## α-quartz germanium dioxide in P3121, Si_Ge–Y_Ge pair, charge 0, spin 1/2, about C1 symmetry, nucleus: Ge with 4 O at 1.70 to 1.77 Å, 4.04 Å from the atom with the most spin
r2SCAN on HSE06 geometries results
remark: a lower, rearranged state exists; the isotropic part lacks core polarization
isotropic ⁷³Ge hyperfine constant: 2.80 MHz
uniaxial part (A∥ − A_iso)/2 of the Ge-73 hyperfine tensor: -0.10 MHz

## rock-salt GaN co-doped with 16.7 at.% Mg and 16.7 at.% Sn (cation basis), σ = 0, single SQS configuration, Ga32Mg8Sn8N48
GGA-PBEsol results
remark: not checked against measurements
lattice parameter a: 4.315 Å

## α-quartz silica, Hf_Si–Hf_Si pair, charge +1, spin 1/2, about C1 symmetry, nucleus: O with 1 Si at 1.62 Å and 1 Hf at 1.93 Å, 2.47 Å from the atom with the most spin
r2SCAN on HSE06 geometries results
remark: in a test radical the isotropic part was over 25% off the all-electron value
isotropic ¹⁷O hyperfine constant A_iso: -25.3 MHz
¹⁷O anisotropic HFCC A_aniso (A∥ = A_iso + 2A_aniso): -16.4 MHz

## solid C24H54Ge3O3 (SMILES C[C](C)(C)[Ge]1([C](C)(C)C)[O][Ge]([C](C)(C)C)([C](C)(C)C)[O][Ge]([C](C)(C)C)([C](C)(C)C)[O]1), molecular crystal, R-3c symmetry, primitive-cell Z = 2, hypothetical structure with the Si analogue as template
rev-vdW-DF2 results
average Ge–O bond length: 1.809 Å
average Ge–C bond length: 2.011 Å
shortest intermolecular C···H distance: 2.71 Å
min. intermol. H-H dist.: 2.45 Å
min. intermol. C-C dist.: 3.70 Å

## amorphous In-Ga-Zn-O (In:Ga:Zn = 4:1:1), In atom (with a share of the trapped electrons; neighbours O at 2.19, 2.21, 2.24, 2.30 and 2.42 Å; nearest metal In at 2.86 Å; 2.58 Å from the defect) at an O vacancy holding one H (charge -1; as H on metal; the missing O was bonded to 3 In; nearest metals In at 1.4 Å, In at 2.2 Å, In at 2.6 Å, In at 3.6 Å and Ga at 3.8 Å)
r2SCAN ΔSCF results
remark: not checked against measurements; a learned potential made the glass; metals trap two of the electrons, and in HSE06 such forms are almost never as stable as charge +1; includes a lasting rearrangement of the glass; without the cell's charged background, about 0.2 eV higher per unit of positive charge
In 3d core-level binding energy shift relative to the In average in the defect-free film: -0.21 eV

## bare Ta(110) surface, Si atom (in C3H9Si; bonded to 3 C, and to 3 Ta of the surface) of the adsorbed product of the step SiHMe3 → SiMe3* + H*, adsorbed at an areal density of 0.81/nm²
r2SCAN ΔSCF on r2SCAN+rVV10 geometries results
remark: not checked against measurements; the product may have lower forms
core-level Si 2p3/2 binding-energy shift (relative to Si bonded to H and 3 C in gaseous SiHMe3, after adding the adsorbate-free surface's work function): -1.29 eV
initial-state part of the Si 2p3/2 shift (relative to Si bonded to H and 3 C in gaseous SiHMe3, after adding the adsorbate-free surface's work function): 1.58 eV
final-state (screening) part of the Si 2p3/2 shift (relative to Si bonded to H and 3 C in gaseous SiHMe3, after adding the adsorbate-free surface's work function): -2.87 eV

## α-Ga2O3 (R-3c) with Sn on 3.12% of the Ga sites (1.3×10²¹ cm⁻³), periodic array of neutral dopants, at the undoped r2SCAN lattice
r²SCAN results
remark: not checked against measurements
SOC-induced change in E_F − E_CBM (undoped host, rigid-band approximation, same electron concentration): 0.000 eV

## a-ZrSiO$_4$, reaction Zr-O + NH3 → Zr-NH2 + H-O of one molecule with one Zr-O bond, single representative site, r(Zr–O) = 2.24 Å, 6 O on the attacked Zr, 1 Si + 2 Zr on the leaving O, angles to the bond 106°/129°
PBE0-D3(BJ) on r2SCAN+rVV10 geometries results
remark: barely checked against measurements; a learned potential made the glass; other bonds change too; probably about 0.2 eV too low, to judge by coupled cluster on molecules; the search is unsure in glasses with a metal; the attacked bond doesn't fully break
transition state energy E_TS (referenced to the free gas and pristine glass): 2.41 eV